Computed values

baddeleyite-type HfO2, La_Hf-Cu_i pair, charge -1, spin 1/2, about C1 symmetry, nucleus: O with 4 Hf at 2.08 to 2.32 Å and 1 Cu at 2.23 Å, 2.23 Å from the atom with the most spin by DFT-HSE06 (remark: this charge is never the stable one) -> smallest-magnitude principal value of the ¹⁷O hyperfine tensor -47.5 MHz, intermediate-magnitude principal value of the ¹⁷O hyperfine tensor -47.6 MHz, oxygen-17 hyperfine interaction tensor eigenvalue farthest from zero -81.4 MHz, core-polarization contribution to the ¹⁷O isotropic hyperfine coupling constant 8.50 MHz